{"compound": "amorphous 4:1:1 indium-gallium-zinc oxide", "system": "O atom (bonded to 3 In and 1 Zn at 2.08 to 2.34 Å), undefected host, quenched structure no. 5", "method": "LAK on r2SCAN geometries", "remark": "such values missed their lab check; a learned potential made the glass", "NQCC C_Q for ¹⁷O [MHz]": -2.57}
{"compound": "α-Al2O3", "space_group": "R-3c", "system": "N on O's site next to interstitial Cu, charge +3, spin 3/2, about C1 symmetry, nucleus: N with 1 Cu at 1.93 Å and 4 Al at 1.96 to 2.27 Å, part of the defect and with the most spin", "method": "DFT-HSE06", "remark": "the sign means little, as η is near 1", "¹⁴N quadrupole coupling constant e²qQ/h [MHz]": -4.43, "quadrupole asymmetry parameter": 0.99}
{"compound": "the aqueous oxidation of the Si-Si bond of Si(OH)-Si at a corner of a ten-atom cage cut from silicon and capped with H, as on a (111) face (a cluster model of silicon) by peracetic acid with HF", "system": "3 further explicit waters, etchant at 1 mol/L, its parts already together, multistep oxidation", "method": "LC-ωPBE-D3(BJ)/SMD//B3LYP-D4", "remark": "this method missed its lab check; the change with temperature is unreliable", "log10 of the Eyring rate constant per bond (s⁻¹) at 80 °C and 1 M preassociated etchant": -4.6}
{"compound": "GaEt3 adsorbed on Ge(100)-(2×1), with one OH and one H on each dimer, and every OH on the same side of the row", "system": "coverage 0.78 per nm², intact", "method": "r2SCAN+rVV10", "remark": "at best metastable, as a reacted form is lower in r2SCAN+rVV10", "closest bonding distance of adsorbate Ga to surface O [angstrom]": 2.10, "largest change in Ga-C bond length on adsorption [angstrom]": 0.031}
{"compound": "Zn on the Ni site at the Σ3 (111)[1-10] symmetric tilt grain boundary of CsCl-type NiAl", "system": "solute coverage 1.76 atoms/nm²", "method": "RPBE", "remark": "not checked against measurements", "ΔE_seg, most stable site, referenced to the like site in bulk NiAl (negative for binding) [eV]": -0.48}
{"compound": "Sn-doped cubic BN (F-43m) with 1.56% of the B sites substituted (1.3×10²¹ cm⁻³)", "system": "ordered neutral dopants, r2SCAN lattice parameters of the pristine host, site symmetry -43m", "method": "DFT-r2SCAN", "remark": "not checked against measurements", "mean NN distance dNN of Sn [angstrom]": 1.880, "shift of Sn away from its nominal lattice site [angstrom]": 0.00, "average nearest-neighbor distance of the replaced atom in the undoped crystal [angstrom]": 1.563}
{"compound": "wurtzite GaN", "space_group": "P63mc", "system": "Be on Ga's site next to interstitial Be, charge +1, Cs symmetry, local vibrational mode: the 4th highest of 10, mostly of atoms other than the defect's Be and Be, in a phonon gap", "method": "DFT-r2SCAN", "mode kinetic energy fraction on N at 1.77 Å from the defect Be atom (higher value of 2 such neighbors)": 0.36, "mode kinetic energy fraction on N at 1.77 Å from the defect Be atom (lower value of 2 such neighbors)": 0.35, "normalized kinetic energy distribution (KED) weight in the mode for a neighboring N atom 1.79 Å away from the defect's Be": 0.10}
{"compound": "bixbyite indium oxide", "system": "Ir_In, 6-fold O-coordinated In site, mean distance 2.18 Å, total magnetic moment 1 μB for q = +1 and 0 μB for q = 0", "method": "DFT-r2SCAN", "remark": "the host also self-traps holes; such energies were too low in their lab check", "vertical photoluminescence energy for hole capture at charge 0 [eV]": 0.95}